Computed values

| compound | space group | system | functional | remark | result |
|---|---|---|---|---|---|
| PbBrI | P-62m | - | DD-RSH-CAM | - | calculated band gap Eg 2.68 eV |
| InGaAl2P4 | I-42m | (100) surface, 13.9 Å film | hybrid DFT (HSE06) | - | calculated minimum direct band gap 2.015 eV |
| HfZr5C3O2 | Cm | - | hybrid DFT (HSE06) | - | average DOS within approximately ±0.4 eV of the Fermi level 0.234 states/eV per atom; energy of mixing ΔE_mix (reference states: Zr6C3O2 and Hf6C3O2, both in space group C2/m) -3.282 meV per atom |
| YScN2 | Pmm2 | V_Sc^× (site 2 of 4), supercell of 32 atoms | DFT (r2SCAN) | - | average displacement of first-nearest-neighbor atoms away from the defect site 0.197 Å; maximum host-atom displacement Δr_max 0.283 Å |
| Sr3CaIrO6 | R-3c | N_O, on 1 of 24 sublattice sites | DFT (r2SCAN) | - | net spin magnetic moment per cell 5 μ_B; maximum atom-resolved spin moment 0.665 μ_B |
| Au4AgCu2Sn5 | P3m1 | - | r²SCAN+SOC | - | average DOS within approximately ±0.4 eV of the Fermi level 0.368 states/eV per atom |
| pucherite (bismuth vanadium tetraoxide) | - | (010)-oriented surface, 5.9 Å thick | hybrid DFT (HSE06) | - | average nearest-neighbor distance 1.791 Å; slab thickness between the outermost nuclei 4.581 Å; separation of the closest pair of atoms 1.626 Å |
| InGa5Al2Sb8 | P1 | - | DFT (r2SCAN) | - | cell length a 4.375 Å; b 7.551 Å; length of lattice vector c 15.06 Å |
| TaMoS2Se2 | P3m1 | Mo_i^×, supercell of 36 atoms | rVV10 | doubtful: the cells may differ in a second way, such as a distortion that only some of them made, so their differences needn't come from the stated change | average DOS within approximately ±0.4 eV of the Fermi level 0.450 states/eV per atom |
| TiSiSb | - | film, in (100) orientation,, thickness t ≈ 9 Å (ordered-cell indices) | DFT (PBEsol) | - | cell length a 3.598 Å; b 8.106 Å; average nearest-neighbor distance 2.638 Å; height difference Δz between the highest and lowest atoms 7.423 Å |
| LaIrAl3 | - | (100) film, about 9 Å thick, with Ge for the outermost Al | rev-vdW-DF2 | doubtful | average DOS within approximately ±0.2 eV of the Fermi level 0.653 states/eV per atom |
| TiNb2Mo6 | P-1 | - | SevenNet-l3i5 (machine-learned potential) | - | formation energy per atom -0.14 eV atom⁻¹ |